DFT results

orthorhombic cesium lithium chloride CsLi₂Cl₃ in Cmcm, Cd substituting for Li (CdLi), on 1 of 8 sublattice sites by revPBE (remark: doubtful: it includes the strain energy of another functional's geometry) → substitution energy 3.50 eV
trigonal Mo₂S₂SeTe in P3m1, neutral Se vacancy (VSe) (site 2 of 2), pure-element reservoirs, 36-atom supercell by MACE-MPA-0 (machine-learned potential) (remark: doubtful: it includes the strain energy of another functional's geometry) → defect formation energy 2.30 eV
Rb2SnF6 in P-3m1 by PBE+D3(BJ) → computed largest energy gap near the Fermi level 5.582 eV, computed highest occupied to lowest unoccupied eigenvalue gap 5.582 eV
monoclinic indium aluminum phosphide In₃Al₅P₈ in Cm, Ga substituting for Al (GaAl) (site 4 of 5), on 1 of 10 sublattice sites by DFT (r2SCAN) (remark: doubtful: it includes the strain energy of another functional's geometry) → substitution energy 0.49 eV
(001)-oriented orthorhombic W-Mo compound W₂Mo surface in Fmmm, 6.7 Å thick film by DFT (PBE) → E_surf 3.30 J m⁻²
monoclinic SnPtS₂Se₂ in C2/m by PET-OMat-S+D3(BJ) (machine-learned potential) → bulk modulus K 39 GPa
rhombohedral yttrium scandium aluminum nitride YSc₂AlN₄ in R3m, neutral Sc vacancy (VSc) (site 2 of 2), simulation box of 32 atoms by DFT (LDA) → computed largest energy gap near the Fermi level 0.465 eV, computed highest occupied to lowest unoccupied eigenvalue gap 0.000 eV
orthorhombic Co-Pt-Ni compound CoPt₂Ni in Pmmm by DFT (PBE) → Poisson's ratio (Voigt–Reuss–Hill average) 0.297, polycrystalline longitudinal sound velocity 4.782 km s⁻¹, S-wave velocity of the polycrystalline material 2.570 km s⁻¹, θ_D from the mean sound velocity 359.4 K